DFT results

[TASK] pirquitasite (Ag2ZnSnS4) (space group I-4), P = 4 GPa: computed Eg (direct) = 1.727 eV
[PET-OMat-S (machine-learned potential)] MgAs2 (magnesium arsenide) (space group I4122): compression modulus = 36 GPa
[DFT (PBEsol)] LiSiNO (space group R3m) (remark: without LO-TO splitting): maximum zone-center phonon frequency (no LO-TO splitting) = 1020 cm⁻¹
[DFT (PBEsol)] Zn4SeS2Te (space group Cm): mean atomic volume = 22.1 Å³/atom
[SOGGA] LaReSi2 (lanthanum rhenium silicide) (space group Cmcm): formation energy per atom = -0.61 eV/atom
[DFT (r2SCAN)] Nb3VSi2C2 (space group P3m1), on the lattice of Nb3VGa2C2: average nearest-neighbor distance = 2.302 Å, ⟨dNN⟩ (Si site, 12-fold coordination) = 2.922 Å
[DFT (PBEsol)] PbCd2S2Se (space group Cmc21): mean atomic volume = 28.4 Å³/atom
[DFT (r2SCAN)] ScInGaAl intermetallic (space group Pmmm): formation energy per atom = -0.42 eV/atom